We ran r²SCAN on r²SCAN+rVV10 geometries on a surface O atom (bonded to Si, and to Sb of the adsorbate; 0.4 Å below the adsorbate-free surface's top heavy atom) beside the adsorbed product of the step O-Sb(NMe2)2* + H2O → O-Sb(NMe2)(OH)* + HNMe2 (earlier: Sb(NMe2)3 binds at O-H and loses NMe2 as HNMe2) on hydroxylated α-cristobalite SiO2(101) (single silanols, 4.9 OH/nm²) (coverage 0.61 per nm²) (remark: the product may have lower forms; less sure, as electrons probably drifted into a level that the hole pulls down) and found that its q_Bader(O) with the core hole (hole charge included) is -0.86 e.

We ran DFT (r2SCAN) on Al on Hf's site next to Y on Hf's site in monoclinic HfO2 (P21/c) (charge -2) and found that its Bader charge of one O atom 3.0 Å from the defect center is -1.36 e, its Bader charge of one O atom 3.1 Å from the defect center (lower value of the 2 types at that distance) is -1.42 e, its average Bader charge of 2 O atoms 3.1 Å from the defect center (higher-valued of 2 types at that distance) is -1.31 e, its Bader charge of one O atom 3.3 Å from the defect center is -1.30 e, its Bader charge of one O atom 3.5 Å from the defect center is -1.43 e and its average partial charge from Bader analysis of 2 oxygen atoms 3.9 Å away from the defect center is -1.39 e.

We ran DFT (r2SCAN) on the point defect Ag_i in alpha-aluminum oxide (R-3c) (charge +1) (remark: metastable, as the same atoms form a lower defect) and found that its average partial charge from Bader analysis of 6 oxygen atoms 2.2 Å away from the defect center is -1.60 e, its average partial charge from Bader analysis of 2 aluminum atoms 2.3 Å away from the defect center is 2.48 e, its average partial charge from Bader analysis of 4 aluminum atoms 2.8 Å away from the defect center is 2.51 e, its average partial charge from Bader analysis of 2 aluminum atoms 2.9 Å away from the defect center is 2.51 e and its Bader charge of one O atom 3.3 Å from the defect center is -1.67 e.

When a surface O atom (bonded to H and 2 La, and to Al of the adsorbate; donating an H bond to O; 0.2 Å above the adsorbate-free surface's top heavy atom) beside the adsorbed product of the step O-H* + AlEt3 → O-AlEt2* + C2H6 on hydroxyl-terminated hexagonal La2O3(0001) with a surface OH density of 10.0 nm⁻² (coverage 0.83 per nm²) is calculated with r²SCAN on r²SCAN+rVV10 geometries (remark: one of several forms of this termination; the surface is metastable, as it has a lower form; the product may have lower forms; a little less sure, as it converged slowly), the q_Bader(O) with the core hole (hole charge included) is -0.91 e.

We ran DFT (r2SCAN) on the (Ga_Zr–Ti_Zr) defect complex in monoclinic zirconium dioxide (P21/c) (charge -1, atom: O with 1 Ti at 1.99 Å, 2 Zr at 2.15 to 2.21 Å and 1 Ga at 2.47 Å, 2.0 Å from the defect) and found that its ground-state Bader charge of O is -1.28 e and its change in O Bader charge relative to the perfect crystal is 0.08 e.